formula, system, theory, Wiberg index W_Pt–OH, smallest Pt–O(water) Wiberg bond index (WBI), WBI_max(Pt–OH₂)
aqueous [Pt(OH)(H2O)3]⁺, "square planar, singlet", ωB97M-V/SMD//B3LYP-D4 with no outer waters, 0.57, 0.28, 0.36